Simulation summary

r²SCAN+rVV10 gives AgNb2Se4 (space group R-3m) a density of 6.92 g/cm³, an energy above competing phases of 58 meV/atom, a cohesive energy of 4.74 eV/atom and a states at Fermi level of 0.46 per eV per atom.
r2SCAN predicts that Tl2TaF7 (space group P2_1/c) has a volume of 18 Å³/atom.